Simulation summary

a-SiO2 with 4.1 OH/nm², etch step (*O)3Si(OH) + HF(g) + H2O(g) → (*O)2SiF(OH) + *OH + H2O(g) (HF breaking the Si-O back bond, with H2O as the proton's relay), starting geometry around one Si atom: Si-O bonds of 1.60, 1.63, 1.64 and 1.64 Å, in a cell of 1.45 nm²; HSE06-D3(BJ)//r²SCAN+rVV10 (remark: not checked against measurements; a better way to the gas may need less; one patch of a glass that a learned potential made; one site of one small amorphous model; the surface is metastable, as it has a lower form); E_des of the gaseous product: 0.70 eV